Within GFN1-xTB (tight binding), SnSi4C5 (R3m) is found to have an elastic constant C13 of 81.16 GPa, an elastic constant C33 of 424.2 GPa, an elastic constant C44 of 91.90 GPa, a Poisson's ratio (Hill average) of 0.247, a Vickers hardness (empirical estimate) of 18.36 GPa and a longitudinal speed of sound in a polycrystal of 9.341 km/s.